Computed values

| Formula | Space group | System | Method | Remark | Result |
|---|---|---|---|---|---|
| Cd₅SeTe₄ | I4/mmm, no. 139 | - | MACE-MPA-0 (machine-learned potential) | - | lowest optical phonon at the zone centre (negative if imaginary) -42.01 cm⁻¹ |
| HgCd₂S₂Se | P3m1, no. 156 | - | SevenNet-l3i5 (machine-learned potential) | - | lowest optical phonon at the zone centre (negative if imaginary) 26.34 cm⁻¹ |
| intermetallic CaPd₅ | P6/mmm, no. 191 | (0001) plane strained biaxially by +0.8% | PBEsol | - | lowest optical phonon at the zone centre (negative if imaginary) 52.98 cm⁻¹ |
| scandium indium aluminum nitride Sc₂InAlN₄ | R3̄m, no. 166 | - | PET-OMat-S (machine-learned potential) | - | lowest optical phonon at the zone centre (negative if imaginary) 109.0 cm⁻¹ |
| Ge₃Hf₃N₈ | P6̄, no. 174 | - | PET-OMat-S (machine-learned potential) | - | lowest optical phonon at the zone centre (negative if imaginary) -151.3 cm⁻¹ |
| Zn₂Ni₂SbAs | P4mm, no. 99 | -0.5% [001] uniaxial strain | PBEsol | - | lowest optical phonon at the zone centre (negative if imaginary) 89.86 cm⁻¹ |
| lanthanum iron aluminum oxide La₂FeAlO₆ | Fm3̄m, no. 225 | - | PET-OMat-S (machine-learned potential) | not the ground state | lowest optical phonon at the zone centre (negative if imaginary) -158.6 cm⁻¹ |
| strontium cerium oxide SrCeO₃ | P3m1, no. 156 | (0001) plane strained biaxially by +0.8% | PBE | - | lowest optical phonon at the zone centre (negative if imaginary) 106.4 cm⁻¹; mean electronic relative permittivity 5.763; long-wavelength refractive index (mean over directions) 2.401 |